## MgO in Fm-3m, in tension along [110], other stresses relaxed
r2SCAN results
remark: past the first instability in r2SCAN
d(Mg–O) of the most stretched bond at tensile strain ε = 32.5%: 2.499 Å